MnSc2HfS6 (manganese scandium hafnium sulfide) (R3)
functional: DFT (r2SCAN)
valence-band separation Ev1 − Ev2 within the VBM spin channel: 0.00 eV